DFT results

r²SCAN predicts that Mn2TaVO6 [Pc] has an energy of formation of -2.5 eV/atom.